With HSE06 ΔSCF on r2SCAN geometries, we obtain for an O atom (neighbours Ga at 1.86 Å (which has 4 O), Zn at 1.96 Å (4 O), In at 2.15 Å (5 O), Zn at 2.29 Å (4 O); 2.83 Å from the defect) at an O vacancy (charge +2; the missing O was bonded to 1 In, 1 Ga and 2 Zn; nearest metals In at 2.2 Å, Zn at 2.6 Å, Zn at 2.8 Å, Ga at 2.9 Å and Zn at 3.0 Å) in amorphous In-Ga-Zn oxide (In:Ga:Zn = 5:1:6) (remark: not checked against measurements; a learned potential made the glass; the structure isn't a minimum in HSE06; without the cell's charged background, about 0.2 eV higher per unit of positive charge) an oxygen 1s core-level binding energy minus its mean value in the film without defects of 0.78 eV. With r2SCAN ΔSCF on r2SCAN+rVV10 geometries, we obtain for an O atom (bonded to H and C; donating an H bond to F) of intact adsorbed acetylacetone (enol) on fluorinated monoclinic HfO2(-111), with 18.3 F per nm² (coverage 0.76 per nm²) (remark: not checked against measurements; the surface is metastable, as it has a lower form; a bond of the surface opens) a core-level O 1s binding-energy shift (relative to O bonded to H and C in gaseous Hacac) of 2.22 eV, an initial-state part of the O 1s shift (relative to O bonded to H and C in gaseous Hacac) of 3.25 eV and a final-state (screening) part of the O 1s shift (relative to O bonded to H and C in gaseous Hacac) of -1.03 eV. With HSE06 ΔSCF, we obtain for an O atom (bonded to 1 H at 0.98 Å, 1 Zn at 1.95 Å and 1 In at 2.16 Å; bonded to the added H; 4.1 Å into the amorphous In3GaZn2O8 from the interface) at an O vacancy with added 2 H (charge +2; 6.0 Å into the amorphous In3GaZn2O8 from the interface) in a stack of amorphous In<sub>3</sub>GaZn<sub>2</sub>O<sub>8</sub> capped with amorphous Al<sub>2</sub>O<sub>3</sub> (remark: atoms' shifts narrowly missed their lab check; one small model of the interface; includes a wider rearrangement of the stack; the passivant doesn't stay bonded at the defect) an O 1s CLS vs. the same atom with the defect absent of 2.36 eV. Calculations on an O atom (bonded to 2 Si at 1.61 to 1.62 Å with an angle of 153°; 2.5 Å from the defect's centre; 4.9 Å into the amorphous SiO2 from the interface) at an O vacancy (charge 0; 5.5 Å into the amorphous SiO2 from the interface) in a stack of SiO2 on Si0.75Ge0.25(110) strained to Si with PBEsol ΔSCF on HSE06 geometries (remark: atoms' shifts narrowly missed their lab check; one small model of the interface) yield an O 1s CLS vs. the same atom with the defect absent of -0.12 eV, an initial-state contribution to the O 1s core-level shift relative to the same atom without the defect of 0.14 eV and a contribution of final-state screening to the oxygen 1s XPS shift compared with the same atom without the defect of -0.26 eV. Calculations on an O atom (neighbours Zn at 2.05 Å (which has 4 O), In at 2.14 Å (6 O), In at 2.15 Å (5 O), In at 2.18 Å (6 O)) in amorphous phase of In-Ga-Zn-O with 2:2:1 cation stoichiometry (melt-quench model no. 8, without defects) with HSE06 ΔSCF on r2SCAN geometries (remark: not checked against measurements; a learned potential made the glass) yield an oxygen 1s core-level binding energy minus its mean value in the film without defects of -0.14 eV. Calculations on an O interstitial defect paired with a H interstitial defect (O<sub>i</sub>–H<sub>i</sub>) in β-trisilicon tetranitride (charge +1, atom: O with 1 H at 0.98 Å and 1 N at 1.49 Å, part of the defect) with PBEsol ΔSCF on r2SCAN geometries (remark: such values missed their lab check; less sure, as charge may have moved towards the hole) yield an O 1s core-level binding energy shift relative to substitutional O on the N site in charge state +1 of 0.01 eV. Calculations on an O atom (bonded to 1 Si at 1.60 Å and 1 Hf at 1.96 Å with an angle of 131°; 5.5 Å from the defect's centre; 0.6 Å into the amorphous SiO2 from the interface) at interstitial H (charge -1; 0.8 Å into the amorphous SiO2 from the interface) in a stack of layer of (001)-oriented m-HfO<sub>2</sub> with an amorphous SiO<sub>2</sub> underlayer with PBEsol ΔSCF on HSE06 geometries (remark: atoms' shifts narrowly missed their lab check; one small model of the interface) yield an O 1s CLS vs. the same atom with the defect absent of -0.20 eV, an initial-state contribution to the O 1s core-level shift relative to the same atom without the defect of -0.22 eV and a contribution of final-state screening to the oxygen 1s XPS shift compared with the same atom without the defect of 0.02 eV. Calculations on an O vacancy paired with a substitutional B impurity at the Si site (V<sub>O</sub>–B<sub>Si</sub>) in α-quartz silicon(IV) oxide (charge +1, atom: O with 3 Si at 1.77 to 1.82 Å, 1.8 Å from the defect) with HSE06 ΔSCF on r2SCAN geometries (remark: such values missed their lab check; an unsure alignment) yield an O 1s core-electron binding energy shift (ΔCEBE) relative to the pristine lattice of 3.03 eV. Calculations on an O atom (neighbours Ga at 1.80 Å (which has 4 O), Zn at 1.93 Å (4 O), Zn at 1.99 Å (4 O); 3.05 Å from the defect) at interstitial H (charge -1; as H on metal; nearest metals Ga at 1.6 Å, Zn at 2.0 Å, Zn at 2.1 Å, Zn at 3.2 Å and Zn at 3.3 Å) in amorphous phase of In-Ga-Zn-O with 1:3:6 cation stoichiometry with r2SCAN ΔSCF (remark: not checked against measurements; a learned potential made the glass; usually not the lowest form at this charge; without the cell's charged background, about 0.2 eV higher per unit of positive charge) yield an oxygen 1s core-level binding energy minus its mean value in the film without defects of -0.46 eV. Calculations on an O atom (bonded to C, and to 2 Mo of the surface; O-C 1.19 Å, O-surface Mo 2.40 to 2.56 Å) of intact adsorbed Mo(CO)6 on Mo(110), with half a layer of O in threefold hollows (2×1) (coverage 0.89 per nm²) with RPBE ΔSCF on r2SCAN+rVV10 geometries (remark: not checked against measurements; at best metastable, as a reacted form is lower) yield an O 1s XPS chemical shift (work function of the adsorbate-free surface added) from O bound to C in gas-phase molybdenum hexacarbonyl of -2.06 eV. Calculations on an O atom (neighbours Ga at 1.90 Å (which has 4 O), Zn at 1.96 Å (3 O), Zn at 2.08 Å (4 O), In at 2.26 Å (5 O); 2.98 Å from the defect) at an O vacancy (charge +2; the missing O was bonded to 1 In and 2 Zn; nearest metals Zn at 2.2 Å, In at 2.6 Å, Zn at 2.9 Å, Zn at 3.2 Å and In at 3.2 Å) in amorphous In-Ga-Zn oxide (In:Ga:Zn = 3:1:2) with LAK ΔSCF on r2SCAN geometries (remark: not checked against measurements; a learned potential made the glass; without the cell's charged background, about 0.2 eV higher per unit of positive charge) yield an oxygen 1s core-level binding energy minus its mean value in the film without defects of 1.23 eV. With HSE06 ΔSCF on r2SCAN+rVV10 geometries, we obtain for an O atom (bonded to 3 Ge of the surface) of reacted O2 (split into 2 × O (on Ge)) on bare Ge(100) in the p(2×2) buckled-dimer reconstruction (surface coverage 0.78 nm⁻²) (remark: not checked against measurements; other products may be lower) an O 1s binding energy shift relative to O bonded to 2 H in gas-phase H<sub>2</sub>O of -4.49 eV. Calculations on an O atom (neighbours Zn at 1.99 Å (which has 4 O), In at 2.08 Å (5 O), In at 2.08 Å (5 O); 2.75 Å from the defect) at an O vacancy (charge 0; the missing O was bonded to 1 In and 2 Ga; nearest metals Ga at 1.6 Å, Ga at 1.6 Å, In at 2.1 Å, Zn at 3.2 Å and In at 3.2 Å) in amorphous phase of In-Ga-Zn-O with 2:1:1 cation stoichiometry with HSE06 ΔSCF on r2SCAN geometries (remark: not checked against measurements; a learned potential made the glass) yield an oxygen 1s core-level binding energy minus its mean value in the film without defects of -0.12 eV. With HSE06 ΔSCF on r2SCAN+rVV10 geometries, we obtain for an O atom (bonded to C, and to Zn of the surface) of intact adsorbed acetic acid on bare amorphous InGaZnO4 (coverage 0.86 per nm²) (remark: not checked against measurements; one small patch, and a learned potential made the glass; at best metastable, as a reacted form is lower) an O 1s XPS chemical shift referenced to the O atom bonded to C in the free AcOH molecule of -0.18 eV. With r2SCAN ΔSCF on HSE06 geometries, we obtain for an O atom (bonded to 1 H at 0.98 Å, 1 Ga at 1.86 Å and 1 In at 2.10 Å; bonded to the added H; 1.3 Å into the amorphous InGaZnO4 from the interface) at an O vacancy with added 2 H (charge +4; 0.8 Å into the amorphous SiO2 from the interface) in a stack of amorphous InGaZnO<sub>4</sub> capped with amorphous SiO<sub>2</sub> (remark: atoms' shifts narrowly missed their lab check; one small model of the interface; includes a wider rearrangement of the stack; the passivant doesn't stay bonded at the defect) an O 1s CLS vs. the same atom with the defect absent of 2.73 eV. Calculations on an O atom (bonded to H and C, and to Al of the surface) of intact adsorbed iPrOH on amorphous Al<sub>2</sub>O<sub>3</sub> surface at a coverage of 7.2 OH per nm² (surface coverage 0.90 nm⁻²) with PBEsol ΔSCF on r2SCAN+rVV10 geometries (remark: not checked against measurements; one small patch, and a learned potential made the glass; the surface is metastable, as it has a lower form) yield a core-level O 1s binding-energy shift (relative to O bonded to H and C in gaseous iPrOH) of 0.86 eV.